Relaxed structures from a DFT study of In on Ta's site at the 1/2⟨111⟩ screw dislocation in Ta (Im-3m)

They can include metastable forms and reference structures, such as a clean host or a free molecule. Learned potentials proposed many of the starting structures, and made any amorphous part.

The defect in the dipole's cell (InTa404), relaxed in PBEsol with the first 222 atoms held:
405
Lattice="20.1175 -20.9409 1.3583 20.1175 20.9409 -1.3583 0 0 8.5265" pbc="T T T"
Ta 20.804 17.443 -1.094
Ta 27.516 10.471 -0.531
Ta 15.443 8.143 -0.408
Ta 23.479 8.151 -0.363
Ta 15.443 12.799 -0.393
Ta 23.48 12.792 -0.355
Ta 19.458 5.823 -0.274
Ta 19.456 10.471 -0.34
Ta 23.482 3.508 -0.218
Ta 19.46 15.12 -0.248
Ta 19.476 1.164 -0.065
Ta 19.476 19.778 -0.01
Ta 10.098 3.543 0.249
Ta 4.705 -1.177 0.336
Ta 30.21 1.193 0.26
Ta 30.211 5.833 0.265
Ta 36.921 -1.159 0.41
Ta 11.452 -3.509 0.509
Ta 14.115 5.815 0.529
Ta 26.17 8.152 0.489
Ta 14.104 10.471 0.475
Ta 26.17 12.791 0.496
Ta 26.166 3.521 0.641
Ta 18.118 8.146 0.607
Ta 22.138 10.472 0.596
Ta 18.118 12.797 0.62
Ta 8.746 1.156 0.714
Ta 32.955 1.214 0.72
Ta 22.137 5.828 0.661
Ta 22.138 15.115 0.682
Ta 31.557 -5.825 0.795
Ta 18.129 3.491 0.756
Ta 18.13 17.451 0.797
Ta 7.401 -5.836 0.891
Ta 14.124 1.143 0.868
Ta 22.152 1.173 0.875
Ta 3.366 -3.504 1.169
Ta 35.57 -3.484 1.158
Ta 7.351 -1.213 1.179
Ta 31.56 -1.156 1.185
Ta 28.863 8.154 1.301
Ta 28.854 3.51 1.389
Ta 12.771 8.145 1.365
Ta 12.771 12.797 1.38
Ta 12.771 3.489 1.484
Ta 24.823 5.833 1.543
Ta 16.779 10.472 1.513
Ta 24.824 10.471 1.48
Ta 10.095 -5.832 1.634
Ta 30.208 -3.543 1.65
Ta 10.096 -1.192 1.639
Ta 16.785 5.818 1.579
Ta 20.797 8.15 1.568
Ta 20.796 12.794 1.581
Ta 16.786 15.125 1.607
Ta 24.825 15.109 1.56
Ta 20.803 3.499 1.711
Ta 20.804 17.443 1.748
Ta 16.803 1.158 1.829
Ta 24.821 1.179 1.782
Ta 34.231 -5.815 1.916
Ta 6.049 -3.521 2.023
Ta 31.567 3.509 1.977
Ta 12.84 -1.213 2.105
Ta 28.862 -1.151 2.151
Ta 11.442 5.825 2.249
Ta 2.035 -1.172 2.281
Ta 34.24 -1.143 2.297
Ta 27.516 10.471 2.311
Ta 27.517 5.838 2.362
Ta 15.443 8.143 2.435
Ta 15.443 12.799 2.449
Ta 23.479 8.151 2.48
Ta 19.456 10.471 2.502
Ta 23.48 12.792 2.488
Ta 11.444 1.152 2.59
Ta 27.466 1.213 2.636
Ta 15.453 3.483 2.594
Ta 23.482 3.508 2.624
Ta 19.458 5.823 2.568
Ta 19.46 15.12 2.594
Ta 8.746 -8.153 2.663
Ta 8.739 -3.509 2.764
Ta 19.476 1.164 2.777
Ta 19.476 19.778 2.833
Ta 32.885 -3.49 2.888
Ta 30.21 1.193 3.102
Ta 10.098 3.543 3.091
Ta 30.211 5.833 3.107
Ta 4.705 -1.177 3.178
Ta 36.921 -1.159 3.252
Ta 26.17 8.152 3.331
Ta 14.104 10.471 3.317
Ta 26.17 12.791 3.339
Ta 11.452 -3.509 3.352
Ta 14.115 5.815 3.371
Ta 18.118 8.146 3.449
Ta 22.138 10.472 3.438
Ta 26.166 3.521 3.483
Ta 22.137 5.828 3.503
Ta 18.118 12.796 3.462
Ta 22.138 15.115 3.524
Ta 31.557 -5.825 3.637
Ta 8.746 1.156 3.556
Ta 32.955 1.214 3.562
Ta 18.129 3.491 3.598
Ta 18.13 17.451 3.639
Ta 7.401 -5.836 3.733
Ta 14.124 1.143 3.71
Ta 22.152 1.173 3.717
Ta 3.366 -3.504 4.011
Ta 35.569 -3.484 4
Ta 7.351 -1.213 4.021
Ta 31.56 -1.156 4.027
Ta 28.863 8.154 4.143
Ta 28.854 3.51 4.232
Ta 12.771 8.145 4.207
Ta 12.771 12.797 4.222
Ta 12.771 3.489 4.326
Ta 24.824 10.471 4.322
Ta 16.785 5.818 4.422
Ta 24.823 5.833 4.386
Ta 20.797 8.15 4.41
Ta 16.779 10.472 4.355
Ta 20.796 12.794 4.423
Ta 16.786 15.125 4.449
Ta 24.825 15.109 4.402
Ta 10.095 -5.832 4.476
Ta 30.208 -3.543 4.492
Ta 10.096 -1.192 4.481
Ta 24.821 1.179 4.624
Ta 20.803 3.499 4.553
Ta 20.804 17.443 4.59
Ta 16.803 1.158 4.671
Ta 34.231 -5.815 4.759
Ta 31.567 3.509 4.819
Ta 6.049 -3.521 4.865
Ta 12.84 -1.213 4.947
Ta 28.862 -1.152 4.993
Ta 2.035 -1.172 5.123
Ta 34.24 -1.143 5.139
Ta 11.441 5.825 5.091
Ta 27.517 5.837 5.204
Ta 27.516 10.471 5.153
Ta 15.443 8.143 5.277
Ta 23.479 8.151 5.322
Ta 19.456 10.471 5.344
Ta 15.443 12.799 5.292
Ta 23.48 12.792 5.33
Ta 11.444 1.152 5.432
Ta 15.453 3.483 5.436
Ta 19.458 5.823 5.41
Ta 19.46 15.12 5.436
Ta 8.746 -8.153 5.505
Ta 27.466 1.213 5.478
Ta 23.482 3.508 5.466
Ta 8.739 -3.509 5.606
Ta 19.476 1.164 5.619
Ta 32.885 -3.489 5.73
Ta 19.476 19.778 5.675
Ta 30.21 1.193 5.944
Ta 10.098 3.543 5.934
Ta 30.211 5.833 5.949
Ta 4.705 -1.177 6.02
Ta 36.921 -1.159 6.094
Ta 11.452 -3.509 6.194
Ta 14.115 5.815 6.213
Ta 26.17 8.152 6.173
Ta 14.104 10.471 6.159
Ta 26.17 12.791 6.181
Ta 26.166 3.521 6.325
Ta 22.137 5.828 6.345
Ta 18.118 8.146 6.291
Ta 22.138 10.472 6.28
Ta 18.118 12.796 6.304
Ta 8.746 1.156 6.398
Ta 32.955 1.214 6.405
Ta 18.129 3.491 6.441
Ta 22.138 15.115 6.365
Ta 31.557 -5.825 6.479
Ta 18.13 17.451 6.481
Ta 7.401 -5.836 6.575
Ta 14.124 1.143 6.553
Ta 22.152 1.173 6.559
Ta 35.569 -3.484 6.842
Ta 3.366 -3.504 6.854
Ta 7.351 -1.213 6.863
Ta 31.56 -1.156 6.869
Ta 12.771 8.145 7.049
Ta 28.863 8.154 6.985
Ta 28.854 3.51 7.073
Ta 12.771 12.797 7.063
Ta 12.771 3.489 7.168
Ta 24.823 5.833 7.227
Ta 16.779 10.472 7.197
Ta 24.824 10.471 7.163
Ta 24.825 15.109 7.244
Ta 10.095 -5.832 7.318
Ta 30.208 -3.543 7.334
Ta 10.096 -1.192 7.323
Ta 16.785 5.818 7.263
Ta 20.797 8.15 7.252
Ta 20.796 12.794 7.264
Ta 16.786 15.125 7.291
Ta 20.803 3.499 7.395
Ta 16.803 1.158 7.513
Ta 24.821 1.179 7.466
Ta 34.231 -5.815 7.6
Ta 6.049 -3.521 7.707
Ta 31.567 3.509 7.661
Ta 12.839 -1.213 7.789
Ta 28.862 -1.152 7.835
Ta 11.442 5.825 7.933
Ta 2.035 -1.172 7.965
Ta 34.24 -1.143 7.981
Ta 27.517 5.838 8.046
Ta 8.746 -8.153 8.347
Ta 11.444 1.152 8.274
Ta 27.466 1.213 8.32
Ta 15.453 3.483 8.277
Ta 8.739 -3.509 8.448
Ta 32.885 -3.489 8.572
Ta 11.432 10.471 -0.601
Ta 34.256 3.52 -0.124
Ta 6.076 5.819 -0.016
Ta 15.483 -1.177 0.118
Ta 10.096 8.145 0.264
Ta 27.537 -3.487 0.414
Ta 27.53 -8.144 0.534
Ta 11.44 -8.152 0.597
Ta 4.737 3.484 0.741
Ta 18.154 -1.17 1.026
Ta 26.183 -1.141 1.03
Ta 32.904 5.836 1.007
Ta 22.174 -3.494 1.144
Ta 8.75 5.824 1.103
Ta 18.161 -15.124 1.216
Ta 18.163 -5.817 1.237
Ta 22.184 -12.794 1.268
Ta 18.169 -10.471 1.292
Ta 22.186 -8.147 1.281
Ta 14.14 -3.519 1.259
Ta 14.138 -12.793 1.4
Ta 26.212 -10.47 1.422
Ta 14.137 -8.148 1.408
Ta 26.193 -5.818 1.369
Ta 3.385 1.157 1.488
Ta 10.092 -10.47 1.629
Ta 30.214 -8.145 1.637
Ta 35.602 1.179 1.564
Ta 20.83 -19.777 1.908
Ta 7.422 3.488 1.853
Ta 20.83 -1.163 1.964
Ta 16.822 -17.438 2.089
Ta 16.823 -3.506 2.12
Ta 24.853 -3.482 2.146
Ta 31.556 8.154 2.077
Ta 20.844 -15.115 2.152
Ta 20.847 -10.471 2.192
Ta 20.847 -5.827 2.179
Ta 11.43 10.471 2.242
Ta 16.829 -12.788 2.256
Ta 24.858 -12.793 2.297
Ta 16.83 -8.154 2.266
Ta 24.858 -8.147 2.311
Ta 12.788 -10.47 2.426
Ta 12.788 -5.837 2.378
Ta 6.066 1.142 2.443
Ta 28.877 -10.471 2.501
Ta 28.865 -5.824 2.491
Ta 38.271 1.17 2.461
Ta 34.256 3.521 2.719
Ta 6.082 5.814 2.827
Ta 23.503 -1.154 2.911
Ta 19.501 -17.443 2.995
Ta 19.502 -3.497 3.031
Ta 15.486 -1.18 2.961
Ta 23.533 -15.149 3.123
Ta 23.535 -5.792 3.15
Ta 10.097 8.145 3.106
Ta 15.479 -15.11 3.181
Ta 19.502 -12.801 3.16
Ta 23.529 -10.47 3.233
Ta 19.503 -8.142 3.173
Ta 15.481 -5.831 3.198
Ta 15.452 -10.47 3.252
Ta 27.537 -3.487 3.257
Ta 27.538 -12.797 3.363
Ta 11.439 -8.153 3.44
Ta 27.537 -8.144 3.377
Ta 4.737 3.486 3.588
Ta 32.903 5.836 3.85
Ta 22.172 -17.455 3.947
Ta 18.155 -1.17 3.867
Ta 26.182 -1.141 3.871
Ta 8.752 5.824 3.947
Ta 22.174 -3.485 3.988
Ta 18.17 -15.108 4.064
Ta 22.225 -12.866 4.088
Ta 18.091 -10.47 4.115
Ta 22.226 -8.074 4.101
Ta 18.171 -5.834 4.085
Ta 14.14 -3.519 4.101
Ta 14.132 -12.794 4.245
Ta 26.198 -5.813 4.213
Ta 26.194 -10.471 4.268
Ta 14.131 -8.146 4.253
Ta 3.386 1.158 4.33
Ta 35.6 1.176 4.406
Ta 10.092 -10.47 4.47
Ta 30.214 -8.145 4.479
Ta 7.423 3.489 4.695
Ta 20.83 -19.779 4.75
Ta 20.83 -1.161 4.806
Ta 16.822 -17.437 4.927
Ta 31.558 8.153 4.919
Ta 20.845 -15.125 4.989
Ta 20.846 -5.817 5.016
Ta 16.824 -3.506 4.957
Ta 24.854 -3.483 4.994
Ta 16.821 -12.792 5.095
Ta 24.868 -12.802 5.135
In 20.859 -10.47 5.08
Ta 16.822 -8.149 5.104
Ta 24.867 -8.14 5.149
Ta 11.432 10.471 5.084
Ta 12.787 -5.835 5.221
Ta 12.788 -10.47 5.274
Ta 28.875 -10.471 5.338
Ta 28.867 -5.824 5.335
Ta 6.065 1.143 5.286
Ta 38.27 1.169 5.302
Ta 34.255 3.519 5.561
Ta 6.077 5.814 5.667
Ta 19.503 -17.448 5.836
Ta 15.484 -1.177 5.803
Ta 23.503 -1.155 5.753
Ta 19.504 -3.493 5.872
Ta 10.097 8.145 5.947
Ta 15.475 -15.108 6.021
Ta 23.516 -15.118 5.975
Ta 19.468 -12.861 6.031
Ta 19.469 -8.082 6.045
Ta 15.476 -5.833 6.038
Ta 23.516 -5.823 6.002
Ta 15.489 -10.47 6.099
Ta 23.607 -10.472 6.108
Ta 27.537 -3.488 6.099
Ta 27.539 -12.802 6.202
Ta 27.538 -8.14 6.216
Ta 11.441 -8.152 6.281
Ta 4.738 3.484 6.424
Ta 18.153 -1.169 6.709
Ta 26.182 -1.143 6.715
Ta 32.905 5.836 6.692
Ta 22.176 -17.453 6.787
Ta 22.177 -3.487 6.827
Ta 8.749 5.825 6.79
Ta 18.153 -15.14 6.912
Ta 18.155 -5.802 6.934
Ta 14.139 -3.518 6.943
Ta 22.189 -12.802 6.961
Ta 18.16 -10.471 6.985
Ta 22.192 -8.139 6.974
Ta 14.133 -12.79 7.085
Ta 26.23 -10.47 7.121
Ta 14.133 -8.151 7.093
Ta 26.193 -5.813 7.053
Ta 3.386 1.158 7.172
Ta 35.6 1.175 7.248
Ta 10.096 -10.47 7.312
Ta 30.214 -8.144 7.321
Ta 7.423 3.489 7.538
Ta 20.83 -19.778 7.594
Ta 20.829 -1.163 7.65
Ta 16.822 -17.438 7.775
Ta 20.847 -15.113 7.828
Ta 16.822 -3.505 7.806
Ta 24.854 -3.481 7.831
Ta 31.558 8.153 7.761
Ta 16.83 -12.788 7.932
Ta 16.831 -8.154 7.941
Ta 20.848 -5.828 7.854
Ta 24.858 -12.796 7.972
Ta 20.848 -10.47 7.97
Ta 24.858 -8.145 7.986
Ta 12.788 -10.47 8.112
Ta 12.788 -5.836 8.064
Ta 6.066 1.142 8.128
Ta 38.271 1.17 8.146
Ta 28.876 -10.471 8.184
Ta 28.865 -5.825 8.178
Ta 23.503 -1.156 8.595
Ta 19.505 -17.442 8.68
Ta 19.507 -3.499 8.716
Ta 23.526 -15.132 8.822
Ta 23.527 -5.808 8.848
Ta 15.481 -15.105 8.866
Ta 19.509 -12.789 8.854
Ta 15.469 -10.471 8.947
Ta 23.524 -10.47 8.926
Ta 19.509 -8.152 8.867
Ta 15.483 -5.837 8.883
Ta 27.53 -12.797 9.047
Ta 22.173 -17.446 9.629
